Calculations on the Pb<sub>8</sub>Te(001) surface (space group I4/mmm) (5.0 Å film) with HSEsol (remark: doubtful: it includes the strain energy of another functional's geometry) yield an E<sub>surf</sub> of 0.26 J/m2.
With HSE06, we obtain for a (11-20) surface slab of FePt<sub>2</sub>Au (about 8 Å thick, with Cu for the outermost Au) an electronic density of states near the Fermi level (within about 0.2 eV) of 0.263 states/eV per atom, a spin polarization near E<sub>F</sub> of -29.07 % and a largest atomic spin magnetic moment of 3.448 μ_B.
With HSE06, we obtain for the CsMgInAs<sub>2</sub>(010) surface (space group C2/m) (8.8 Å film) a computed energy gap of 1.18 eV.
With PBEsol, we obtain for Sc<sub>4</sub>RuRh<sub>2</sub>Sn (space group R-3m) an electronic density of states near the Fermi level (within about 0.4 eV) of 0.500 states/eV per atom.
With rev-vdW-DF2, we obtain for the HfZrPd<sub>4</sub>In<sub>2</sub>(11-20) surface (space group P-6m2) (11.2 Å film) an electronic density of states near the Fermi level (within about 0.2 eV) of 0.734 states/eV per atom.
With r²SCAN, we obtain for LiSbS (space group P21/m) a length of lattice vector a of 4.482 Å, a unit-cell edge length b of 4.400 Å and a lattice parameter c of 7.148 Å.
Calculations on ZnMnSiO<sub>5</sub> (space group P-1) with r²SCAN (remark: not the ground state) yield a length of lattice vector a of 5.117 Å, a unit-cell edge length b of 5.298 Å and a lattice parameter c of 6.936 Å.
Calculations on ZrTa<sub>2</sub> (space group P6<sub>3</sub>/mmc) with EAM (force field) yield an average volume per atom of 20.3 Å³/atom.
Calculations on an ultrathin sheet of germanium telluride (GeTe) (space group P3m1) (1 layer) with HSE06 (remark: doubtful) yield an electron affinity of 3.38 eV. As measured, GeTe (R3m) has an electron affinity of 4.2 eV (2e+20 carriers per cm³, from Al-Al2O3-GeTe junction, tunnelling).
Calculations on Pd<sub>3</sub>Cu<sub>4</sub> (space group Fmmm) with MS-B86bl yield an electronic density of states near the Fermi level (within about 0.4 eV) of 0.595 states/eV per atom.
With HSE06, we obtain for a neutral interstitial H atom (H<sub>i</sub>) in SrZnB<sub>2</sub>O<sub>5</sub> (space group C2) (27-atom cell) a computed largest energy gap near the Fermi level of 4.134 eV and a computed HOMO-LUMO energy gap ΔE<sub>HL</sub> of 0.000 eV.
Calculations on the (11-20) surface of Ti2Cr2C3N (space group R-3m) (7.3 Å film) with HISS yield an electronic density of states near the Fermi level (within about 0.2 eV) of 0.172 states/eV per atom.
Calculations on a Re-for-Pt substitution (RePt) (site 1 of 2) in D024 TiPt<sub>3</sub> (1 in 24) with optB88-vdW (remark: doubtful: the average over energy may be far from the value at the Fermi level itself, and can even change the other way) yield an electronic density of states near the Fermi level (within about 0.4 eV) of 0.537 states/eV per atom.
Calculations on the TiNbVIr(110) surface (space group F-43m) (6.5 Å film) with PBEsol yield a computed energy gap of 0.00 eV.
With PBEsol, we obtain for a (11-20) surface slab of nickel trifluoride (NiF<sub>3</sub>) (about 10 Å thick) a largest atomic spin magnetic moment of 0.801 μ_B.
Calculations on a neutral Cu interstitial in LaPbSbO6 (space group P312) (27-atom cell) with r²SCAN yield a computed largest energy gap near the Fermi level of 1.200 eV and a computed HOMO-LUMO energy gap ΔE<sub>HL</sub> of 0.000 eV.
Calculations on a neutral missing Ru atom (VRu) in LaRuGe (space group P4/nmm) (24-atom cell, from the pure elements) with LDA (remark: doubtful: it includes the strain energy of another functional's geometry) yield an E<sub>f</sub> of 1.54 eV.
With rVV10, we obtain for a Ru-for-Pt substitution (RuPt) in sudovikovite (platinum diselenide) (1 in 9) an electronic density of states near the Fermi level (within about 0.4 eV) of 0.351 states/eV per atom.
With r²SCAN, we obtain for the Cu<sub>8</sub>Sn(001) surface (space group I4/mmm) (3.7 Å film) an electronic density of states near the Fermi level (within about 0.2 eV) of 0.345 states/eV per atom.
With HSE06, we obtain for an Au-for-Se substitution (AuSe) (4-fold site) in Bi<sub>2</sub>Se<sub>3</sub>O<sub>10</sub> (space group C2/c) (1 in 6) a computed largest energy gap near the Fermi level of 1.987 eV, a computed HOMO-LUMO energy gap ΔE<sub>HL</sub> of 0.819 eV, a total spin moment per cell of 3 μ_B and a largest atomic spin magnetic moment of 0.569 μ_B.
Calculations on a neutral S vacancy (site 3 of 3) in a sheet of Sn4TeS7 (36-atom cell) with r²SCAN+D3(BJ) (remark: doubtful) yield a WF of 5.03 eV.
With r²SCAN, we obtain for a Ni-for-Mn substitution (Ni<sub>Mn</sub>) in VCr<sub>2</sub>Mn (space group I4/mmm) (1 in 8) (remark: doubtful: the cells may be in different spin or electronic states, so their differences needn't come from the stated change) an electronic density of states near the Fermi level (within about 0.4 eV) of 0.385 states/eV per atom, a spin polarization near E<sub>F</sub> of 13.41 %, a total spin moment per cell of 0.715 μ_B and a largest atomic spin magnetic moment of 3.062 μ_B.
Calculations on a (10-10) film of Sr2Cu3Al6 (about 13 Å thick (on the ordered crystal's own axes), with Ni for the outermost Cu) with PBEsol yield an electronic density of states near the Fermi level (within about 0.2 eV) of 0.455 states/eV per atom.
Calculations on Sr<sub>2</sub>YCu<sub>3</sub>O<sub>6</sub> (space group P4/mmm) with PBEsol yield a computed energy gap of 0.00 eV.